A Zn atom (bonded to 3 O; to 4 O without the defect; 2.17 Å from the defect) at an O vacancy holding one H (charge +1; as H on metal; the missing O was bonded to 1 Ga and 3 Zn; nearest metals Zn at 1.8 Å, Zn at 1.8 Å, Zn at 2.2 Å, Ga at 2.7 Å and Zn at 3.3 Å) in amorphous In-Ga-Zn oxide (In:Ga:Zn = 1:1:2) was studied in HSE06 on r²SCAN geometries (remark: such values missed their lab check; a learned potential made the glass), where its QCC C_Q for Zn-67 equals 46.0 MHz.

Within r²SCAN with semicore states, a Zn atom (bonded to 4 O at 1.93 to 2.10 Å) in amorphous In-Zn-O with In:Zn = 1:2 (defect-free, quenched sample 3) (remark: such values missed their lab check; a learned potential made the glass) is found to have a QCC C_Q for Zn-67 of 44.6 MHz.

Within r²SCAN with semicore states, a Zn atom (bonded to 4 O at 1.97 to 2.05 Å) in amorphous In-Zn-O with In:Zn = 2:1 (defect-free, quenched sample 4) (remark: such values missed their lab check; a learned potential made the glass; the sign means little, as η is near 1) is found to have a QCC C_Q for Zn-67 of -15.0 MHz.

A Zn atom (bonded to 4 O; 3.97 Å from the defect) at an O vacancy holding one H (charge -1; as H on metal; the missing O was bonded to 1 Ga and 2 Zn; nearest metals Zn at 1.3 Å, Zn at 2.0 Å, Ga at 2.7 Å, Ga at 3.2 Å and Ga at 3.4 Å) in amorphous Ga-Zn-O with Ga:Zn = 1:2 was studied in LAK on r²SCAN geometries (remark: such values missed their lab check; a learned potential made the glass; metals trap two of the electrons, and in HSE06 such forms are almost never as stable as charge +1), where its QCC C_Q for Zn-67 equals 22.3 MHz.

A Zn atom (bonded to 4 O; 2.92 Å from the defect) at interstitial H (charge -1; as H on metal; nearest metals In at 1.8 Å, Zn at 2.7 Å, In at 2.8 Å, Zn at 2.9 Å and Zn at 2.9 Å) in amorphous In-Zn oxide (In:Zn = 1:5) was studied in HSE06 on r²SCAN geometries (remark: such values missed their lab check; a learned potential made the glass; usually not the lowest form at this charge; includes a lasting rearrangement of the glass), where its QCC C_Q for Zn-67 equals 23.9 MHz.

A Zn atom (bonded to 4 O; to 5 O without the defect; 2.35 Å from the defect) at interstitial H (charge +1; as a hydroxyl; nearest metals Zn at 2.3 Å, Zn at 2.4 Å, Zn at 2.4 Å, Zn at 2.6 Å and Ga at 3.6 Å) in amorphous Ga-Zn-O with Ga:Zn = 1:1 was studied in LAK on r²SCAN geometries (remark: such values missed their lab check; a learned potential made the glass), where its QCC C_Q for Zn-67 equals -10.5 MHz.

Within LAK on r²SCAN geometries, a Zn atom (bonded to 4 O; 3.32 Å from the defect) at an O vacancy (charge +2; the missing O was bonded to 4 In; nearest metals In at 2.2 Å, In at 2.3 Å, In at 2.4 Å, In at 2.8 Å and Zn at 3.2 Å) in amorphous In-Zn-O with In:Zn = 1:1 (remark: such values missed their lab check; a learned potential made the glass; the sign means little, as η is near 1) is found to have a QCC C_Q for Zn-67 of -23.4 MHz.

A Zn atom (bonded to 4 O; 3.63 Å from the defect) at interstitial H (charge +1; as a hydroxyl; nearest metals Zn at 2.4 Å, Zn at 2.5 Å, In at 2.6 Å, In at 2.9 Å and Zn at 2.9 Å) in amorphous In-Zn-O with In:Zn = 1:3 was studied in DFT (r2SCAN) (remark: such values missed their lab check; a learned potential made the glass; includes a lasting rearrangement of the glass), where its QCC C_Q for Zn-67 equals 17.3 MHz and its EFG tensor asymmetry equals 0.67.

Within DFT (r2SCAN), a Zn atom (bonded to 4 O; 2.79 Å from the defect) at an O vacancy holding one H (charge -1; as H on metal; the missing O was bonded to 3 In and 1 Zn; nearest metals In at 2.0 Å, Zn at 2.4 Å, In at 2.4 Å, In at 2.5 Å and Zn at 2.9 Å) in non-crystalline In–Ga–Zn oxide with [In]:[Ga]:[Zn] = 2:1:3 (remark: such values missed their lab check; a learned potential made the glass; metals trap two of the electrons, and in HSE06 such forms are almost never as stable as charge +1; includes a lasting rearrangement of the glass) is found to have a QCC C_Q for Zn-67 of 23.9 MHz and an EFG tensor asymmetry of 0.27.

Within HSE06 on r²SCAN geometries, a Zn atom (bonded to 4 O; 3.68 Å from the defect) (the higher in coupling of 2 such) at interstitial H (charge +1; as a hydroxyl; nearest metals Zn at 2.4 Å, Zn at 2.5 Å, Zn at 2.5 Å, Zn at 2.7 Å and In at 3.2 Å) in amorphous In-Ga-Zn oxide (In:Ga:Zn = 1:1:4) (remark: such values missed their lab check; a learned potential made the glass) is found to have a QCC C_Q for Zn-67 of 15.1 MHz.

Within DFT (r2SCAN), a Zn atom (bonded to 5 O; 3.49 Å from the defect) at interstitial H (charge -1; as a hydroxyl; nearest metals Ga at 2.6 Å, Ga at 2.6 Å, Ga at 2.8 Å, Ga at 3.4 Å and Zn at 3.4 Å) in non-crystalline In–Ga–Zn oxide with [In]:[Ga]:[Zn] = 2:3:1 (remark: such values missed their lab check; a learned potential made the glass; it may ionize in a larger cell; metals trap two of the electrons, and in HSE06 such forms are almost never as stable as charge +1) is found to have a QCC C_Q for Zn-67 of 23.6 MHz and an EFG tensor asymmetry of 0.50.

Within DFT (r2SCAN), a Zn atom (with a share of the trapped electrons; neighbours O at 1.89, 1.98 and 2.27 Å; nearest metal Ga at 2.33 Å; 1.76 Å from the defect) at an O vacancy with one H 3.9 Å away (charge -1; as H on metal; the missing O was bonded to 2 In and 1 Zn; the metals nearest to the vacant site are Ga at 1.1 Å, Zn at 1.8 Å, Zn at 2.0 Å, In at 3.3 Å and Zn at 3.4 Å) in amorphous In-Ga-Zn oxide (In:Ga:Zn = 3:1:1) (remark: such values missed their lab check; a learned potential made the glass; it may ionize in a larger cell; metals trap two of the electrons, and in HSE06 such forms are almost never as stable as charge +1) is found to have a QCC C_Q for Zn-67 of 35.4 MHz and an EFG tensor asymmetry of 0.75.

A Zn atom (bonded to 4 O at 1.98 to 2.01 Å) in non-crystalline In–Ga–Zn oxide with [In]:[Ga]:[Zn] = 1:3:2 (defect-free, quenched sample 8) was studied in r²SCAN with semicore states (remark: such values missed their lab check; a learned potential made the glass), where its QCC C_Q for Zn-67 equals -14.4 MHz.

A Zn atom (bonded to 4 O; 3.53 Å from the defect) at an O vacancy holding one H (charge -1; as H on metal; the missing O was bonded to 1 In, 1 Ga and 1 Zn; nearest metals Ga at 1.5 Å, Zn at 1.9 Å, In at 2.0 Å, Zn at 3.4 Å and Zn at 3.7 Å) in non-crystalline In–Ga–Zn oxide with [In]:[Ga]:[Zn] = 2:1:2 was studied in LAK on r²SCAN geometries (remark: such values missed their lab check; a learned potential made the glass; it may ionize in a larger cell; metals trap two of the electrons, and in HSE06 such forms are almost never as stable as charge +1), where its QCC C_Q for Zn-67 equals 21.4 MHz.

A Zn atom (bonded to 4 O; 3.33 Å from the defect) at an O vacancy (charge +2; the missing O was bonded to 2 Ga and 1 Zn; nearest metals Ga at 1.6 Å, Ga at 2.0 Å, Zn at 2.4 Å, Ga at 3.3 Å and Zn at 3.3 Å) in amorphous In-Ga-Zn oxide (In:Ga:Zn = 1:3:6) was studied in LAK on r²SCAN geometries (remark: such values missed their lab check; a learned potential made the glass; includes a lasting rearrangement of the glass), where its QCC C_Q for Zn-67 equals 39.4 MHz.

Within LAK on r²SCAN geometries, a Zn atom (bonded to 4 O at 1.94 to 2.01 Å) in non-crystalline In–Ga–Zn oxide with [In]:[Ga]:[Zn] = 5:1:6 (defect-free, quenched sample 7) (remark: such values missed their lab check; a learned potential made the glass) is found to have a QCC C_Q for Zn-67 of -11.8 MHz.

A Zn atom (bonded to 6 O at 1.98 to 2.47 Å) in amorphous Ga-Zn-O with Ga:Zn = 2:1 (defect-free, quenched sample 3) was studied in LAK on r²SCAN geometries (remark: such values missed their lab check; a learned potential made the glass), where its QCC C_Q for Zn-67 equals 19.9 MHz.

A Zn atom (bonded to 3 O and 1 H; to 4 O without the defect; 1.79 Å from the defect) at an O vacancy holding one H (charge +1; as H on metal; the missing O was bonded to 1 Ga and 2 Zn; nearest metals Ga at 1.8 Å, Zn at 1.9 Å, Zn at 2.4 Å, Zn at 3.3 Å and Zn at 3.6 Å) in amorphous Ga-Zn-O with Ga:Zn = 1:5 was studied in DFT (r2SCAN) (remark: such values missed their lab check; a learned potential made the glass; the sign means little, as η is near 1), where its QCC C_Q for Zn-67 equals -18.7 MHz and its EFG tensor asymmetry equals 1.